Simulation summary

Within r2SCAN meta-GGA, an In atom (neighbours O at 2.11, 2.14, 2.14, 2.20 and 2.22 Å; nearest metal Zn at 2.99 Å; 5.42 Å from the defect) at an O vacancy (charge +1; the missing O was bonded to 1 In, 1 Ga and 2 Zn; nearest metals Zn at 1.9 Å, Ga at 2.0 Å, In at 2.5 Å, Zn at 2.9 Å and Ga at 3.7 Å) in amorphous InGaZnO4 generated with a cooling rate of 3 K/ps (remark: a learned potential made the glass; this form is never the stable one in HSE06) is found to have a s-projected atomic spin population (PAW sphere) of 0.003 electrons, a l = 1 projected spin population in the atom's PAW augmentation sphere of 0.001 electrons and a d component of the site-projected spin magnetisation (PAW sphere) of 0.001 electrons.